DFT results

With hybrid DFT (HSE06), we obtain for Ag3Bi in P63/mmc a calculated band gap of 0.0 eV.
With DFT (r2SCAN), we obtain for CrMnRu in Imma a DOS(EF) of 0.91 per eV per atom.
With DFT (r2SCAN), we obtain for Mn4Ni15Zn in P4/mmm a net magnetic moment μ of 1.2 μB per atom.
Calculations on SrMg3Zn2 in C2/m with DFT (r2SCAN) yield a ρ × λ (worst axis) of 19.5 ×10⁻¹⁶ Ω m².
With DFT (r2SCAN), we obtain for GdNi2B2C in I4/mmm a DOS(EF) of 0.41 per eV per atom.
Calculations on BaSr2Cu3O6 in P4/mmm with hybrid DFT (HSE06) yield a calculated band gap of 0.0 eV.
Calculations on ScRh5Al4 in P4/mmm with DFT (r2SCAN) yield a DOS(EF) of 0.28 per eV per atom.
Calculations on Cs2HfIBr5 in I4mm with r²SCAN+rVV10 shifted to the HSE06 gap yield a n(E ⊥ c) at 589 nm of 1.97 and a n (E ∥ c, λ = 589 nm) of 2.00.
Calculations on YSbO4 in I4_1/a with r²SCAN shifted to the HSE06 gap yield a n(E ⊥ c) at 589 nm of 2.00 and a n (E ∥ c, λ = 589 nm) of 1.96.
Calculations on CaCuScS3 in Cmcm with DFT (r2SCAN) (remark: elastically unstable) yield an elastic constant C44 of -5.2 GPa, an elastic constant C55 of 41.5 GPa and an elastic constant C66 of 48.7 GPa.
Calculations on Eu11Zn6As12 in C2/m with r²SCAN+rVV10 yield a NN Zn–As separation of 2.44 angstrom, a NN As–As separation of 2.54 angstrom and a NN Eu–As separation of 2.94 angstrom.
With DFT (r2SCAN), we obtain for Ag2Ga6Al in R3 a R(450 nm) of 84 %, a R(550 nm) of 83 %, a R(633 nm) of 84 % and a R(650 nm) of 84 %.
With DFT (r2SCAN), we obtain for YSc5Ir6 in Cmmm a mean atoms-in-molecules (AIM) basin volume for Y of 12.7 Å^3, a mean atoms-in-molecules (AIM) basin volume for Sc of 9.6 Å^3 and a mean atoms-in-molecules (AIM) basin volume for Ir of 24.2 Å^3.
With DFT (r2SCAN), we obtain for Ba2In3Ga4Ge in P-4m2 a n(Ga 4s) per atom summed over filled states of 1.2, a mean energy of the filled gallium 4s states measured from the Fermi level of -6.30 eV, a n(Ga 4p) per atom summed over filled states of 2.3, a mean energy of the filled gallium 4p states measured from the Fermi level of -3.08 eV, a n(Ge 4s) per atom summed over filled states of 1.5 and a mean energy of the filled germanium 4s states measured from the Fermi level of -7.97 eV.
With DFT (r2SCAN), we obtain for Ba2PdPt2 in C2/c an EFG Vzz (Ba) of 11.1 ×10²¹ V/m², an EFG asymmetry parameter η at the Ba site of 0.58, a magnitude of the Ba quadrupole coupling constant of 63.4 MHz, a highest Ba NQR frequency of 33.4 MHz, an EFG Vzz (Pd) of -8.72 ×10²¹ V/m² and an EFG asymmetry parameter η at the Pd site of 0.04.
Calculations on NaTm(SeO4)2 in P-1 with DFT (r2SCAN) yield an electron DOS effective mass of 0.56 m_e, an effective density of states in the conduction band at 300 K of 1.1e+19 per cm³, a gap to the next-higher conduction band of 1.07 eV, a hole effective mass mp* of 5.5 m_e, a hole DOS effective mass of 7.7 m_e and a Nv at 300 K of 5.4e+20 per cm³.
With DFT (r2SCAN), we obtain for PdAuSi in F-43m an elastic constant C11 of 196 GPa, an elastic constant C12 of 135 GPa and an elastic constant C44 of 38.0 GPa.
Calculations on K2LaP2S7 in P2_1/c with r²SCAN+rVV10 shifted to the HSE06 gap yield a direct-transition absorption onset at α = 1 × 10⁴ cm⁻¹ of 3.72 eV, a calculated onset energy in excess of the band gap Eg of 0.34 eV, a direct-transition absorption onset at α = 10 × 10⁴ cm⁻¹ of 4.25 eV, a direct contribution to the absorption coefficient at 589 nm of 0.00 per μm and an ideal PCE at 0.5 μm absorber thickness (direct transitions only) of 0.9 %.
Calculations on In3Te2Se2 in C2/m with r²SCAN+rVV10 yield an unscreened Drude plasma energy of 3.47 eV, a lowest bare plasma energy over all polarisations of 2.53 eV, a ħω of the lowest plasmon of 14.99 eV, an onset of interband transitions of 0.39 eV, a solar absorptance αs (opaque) of 61 % and a T_lum (film thickness 10 nm) of 47 %.
With GW (G0W0 from r²SCAN), we obtain for Sr2Zr7O16 in R-3 a calculated band gap of 6.1 eV.
Calculations on FeCoPt6 in P4/mmm with DFT (r2SCAN) yield an elastic constant C11 of 338 GPa, an elastic constant C12 of 202 GPa, an elastic constant C13 of 201 GPa, an elastic constant C33 of 339 GPa, an elastic constant C44 of 113 GPa and an elastic constant C66 of 118 GPa.
With DFT (r2SCAN), we obtain for La3Rh2Ga3 in C2/m an unscreened Drude plasma energy of 2.87 eV, a lowest bare plasma energy over all polarisations of 2.47 eV, a ħω of the lowest plasmon of 12.42 eV, a localized surface plasmon resonance quality factor −ε1/ε2 at 633 nm of 0.18, a solar absorptance αs (opaque) of 42 % and a T_lum (film thickness 10 nm) of 25 %.
With r²SCAN+rVV10, we obtain for BaTe3 in Pmm2 a R(450 nm) of 28 %, a R(550 nm) of 23 %, a R(633 nm) of 29 % and a R(650 nm) of 32 %.
With DFT (r2SCAN), we obtain for Sr5Pd2Ag in I4/mcm a number of electrons per f.u. not assigned to any atom of 0.08.